crystal; space group; case; method; remark; activation energy for vacancy-mediated diffusion at equilibrium, referenced to the most stable site [eV]
W; #223; solute Zn atoms; optB86b-vdW on r2SCAN geometries; the same calculation in r2SCAN missed its lab check on differences between solutes; 6.23
Au; #225; solute Y atoms; PBEsol on r2SCAN geometries; the same calculation in r2SCAN missed its lab check on differences between solutes; 1.24